First-principles data

RPBE-D3//r2SCAN+rVV10 run on H2O adsorbed on α-cristobalite SiO2(101) with 4.9 F per nm², coverage 0.61 per nm², intact (remark: not checked against measurements) finished: E_slab+ads − E_slab − E_ads,free = -0.24 eV
rev-vdW-DF2//r2SCAN+rVV10 run on CH4 adsorbed on hydroxylated anatase TiO2(001), with 4.7 terminal OH per nm², coverage 0.78 per nm², intact (remark: not checked against measurements; the real surface's reconstruction is left out) finished: E_slab+ads − E_slab − E_ads,free = -0.15 eV
vdW-DF2 run on TiCl4 on Ru(0001)-(1×1)-H with H in fcc hollow sites, molecular adsorbate, areal density 0.99 nm⁻² (remark: not checked against measurements) finished: E_slab+ads − E_slab − E_ads,free = -0.41 eV
rev-vdW-DF2 run on TiI4/CoSi2(111), clean surface, Si-Co-Si trilayer termination, molecular adsorbate, areal density 0.91 nm⁻² (remark: not checked against measurements; partly dissociated, with a bond stretched by over 18%; at best metastable, as a reacted form is lower in r2SCAN+rVV10) finished: E_slab+ads − E_slab − E_ads,free = -2.02 eV
ωB97M-V//r2SCAN+rVV10 run on SiMe3(NHSiMe3) adsorbed on bare Ge(100), with buckled dimers (p(2×2)), molecular adsorbate, areal density 0.78 nm⁻² (remark: the same calculation in r2SCAN+rVV10 missed its lab check) finished: E_slab+ads − E_slab − E_ads,free = -1.02 eV
HSE06-D3//r2SCAN+rVV10 run on AsH3 adsorbed on β-Si3N4(0001) with 6.0 OH and 6.0 NH per nm², coverage 0.67 per nm², intact (remark: not checked against measurements; the surface is metastable, as it has a lower form) finished: E_slab+ads − E_slab − E_ads,free = -0.38 eV
optB88-vdW//rev-vdW-DF2 run on MoOBr3 adsorbed on Mo(321) (remark: the same calculation in rev-vdW-DF2 missed its lab check; some starts fell apart, so it may be short-lived) finished: chemisorption or physisorption energy (negative if bound) = -6.71 eV, formation energy relative to Mo(s), HBr(g), H2O(g) and H2(g) = -7.74 eV
RPBE-D3//r2SCAN+rVV10 run on atomic F adsorbed on hydroxylated wurtzite ZnO(10-10), with 3.0 terminal OH, 3.0 bridging OH and 3.0 H2O per nm², coverage of 0.75 × 10¹⁴ cm⁻² (remark: not checked against measurements; a self-trapped state could be lower; the gap nearly closes, so it's sensitive to the cell and method) finished: E_slab+ads − E_slab − E_ads,free = -1.92 eV, adsorption energy using one-half the total energy of free F2 as the zero = -0.94 eV
optB88-vdW//rev-vdW-DF2 run on CH3CCH adsorbed on Al-terminated γ-TiAl(110) (remark: the same calculation in rev-vdW-DF2 missed its lab check) finished: chemisorption or physisorption energy (negative if bound) = -2.43 eV, formation energy referenced to gas-phase CH4 and H2 = 2.34 eV
optB88-vdW//rev-vdW-DF2 run on Al(CH3)2Cl on the mixed aluminum/scandium-terminated Al3Sc (111) surface (remark: the same calculation in rev-vdW-DF2 missed its lab check; some starts fell apart, so it may be short-lived) finished: chemisorption or physisorption energy (negative if bound) = -1.48 eV, formation energy relative to Al(s), CH4(g), HCl(g) and H2(g) = -1.55 eV
RPBE-D3//r2SCAN+rVV10 run on SiMe3Cl adsorbed on a free monolayer of h-BN, molecular adsorbate, areal density 0.74 nm⁻² (remark: not checked against measurements) finished: E_slab+ads − E_slab − E_ads,free = -0.35 eV
HSE06-D3//r2SCAN+rVV10 run on TaCl5 adsorbed on H-terminated Si(111), with one H on each top Si atom, molecular adsorbate, areal density 0.87 nm⁻² (remark: not checked against measurements) finished: E_slab+ads − E_slab − E_ads,free = -0.66 eV
r2SCAN+rVV10//rev-vdW-DF2 run on adsorbed CH3CH2CHCH2 on the Si-terminated (011) facet of PtSi (axes chosen so that b < a < c) (remark: the same calculation in rev-vdW-DF2 missed its lab check) finished: chemisorption or physisorption energy (negative if bound) = -2.17 eV, formation energy referenced to gas-phase CH4 and H2 = 1.72 eV
HSE06-D3//r2SCAN+rVV10 run on N2O/hydroxylated α-Al2O3(0001), bridging OH density 15.3 nm⁻², molecular adsorbate, areal density 0.73 nm⁻² (remark: not checked against measurements) finished: E_slab+ads − E_slab − E_ads,free = -0.34 eV
r2SCAN+rVV10//rev-vdW-DF2 run on Al(iPr-amd)(CH3)2 adsorbed on Al-terminated θ-CuAl2(001), iPr-amd: N,N'-diisopropylacetamidinate (remark: the same calculation in rev-vdW-DF2 missed its lab check) finished: chemisorption or physisorption energy (negative if bound) = -1.13 eV, formation energy relative to Al(s), CH4(g), NH3(g) and H2(g) = 6.52 eV
RPBE//rev-vdW-DF2 run on CH2CHCHCCH2 adsorbed on the (010) surface of NiSi with mixed Ni/Si termination (lattice parameters b < a < c) (remark: the same calculation in rev-vdW-DF2 missed its lab check) finished: chemisorption or physisorption energy (negative if bound) = -1.93 eV, formation energy referenced to gas-phase CH4 and H2 = 5.61 eV